Computed values

When Br6CdRbV [C2] is calculated with r²SCAN+U+rVV10, the calculated Eg is 1.5 eV.
When AuGeLa2 [P2_1/m] is calculated with DFT-r2SCAN, the single-crystal elastic constant C44 is 40.3 GPa, the single-crystal elastic constant C55 is 16.2 GPa, the single-crystal elastic constant C66 is 28.5 GPa, the single-crystal elastic constant C15 is -3.6 GPa, the single-crystal elastic constant C25 is 7.1 GPa and the single-crystal elastic constant C35 is 5.5 GPa.
We ran DFT-r2SCAN on CsEuO2 [P6_3/mmc] and found that its number of electrons in occupied 5p states per Cs atom is 5.9, its normalized first moment of the occupied Cs 5p projected density of states about the VBM is -8.95 eV, its number of electrons in occupied 5d states per Eu atom is 1.2, its normalized first moment of the occupied Eu 5d projected density of states about the VBM is -2.58 eV, its number of electrons in occupied 4f states per Eu atom is 6.2 and its normalized first moment of the occupied Eu 4f projected density of states about the VBM is -1.15 eV.
When C22H22MnN8O6S2 [P-1] is calculated with r²SCAN+rVV10, the ΔHf is -0.3 eV atom⁻¹.
When FrLiZnSe2 [I-4m2] is calculated with r²SCAN+rVV10 shifted to the HSE06 gap, the direct absorption onset at α = 1 μm⁻¹ is 2.84 eV, the calculated absorption onset relative to the band gap is 0.05 eV, the direct absorption onset at α = 10 μm⁻¹ is 3.82 eV, the coefficient of direct absorption for 589 nm light is 0.00 per μm and the ideal solar cell efficiency η (thickness L = 0.5 μm, direct absorption) is 6.4 %.
When N2ScZr [P4/mmm] is calculated with DFT-r2SCAN, the ρλ product along the least favorable axis is 11.2 ×10⁻¹⁶ Ω m².
When HfMgN2 [I4_1/amd] is calculated with DFT-r2SCAN, the ab-plane effective electron mass is 0.20 mₑ and the electron mass parallel to the c-axis is 1.4 mₑ.
When CoMgNiZr [F-43m] is calculated with DFT-r2SCAN, the V/N is 15 Å3/atom.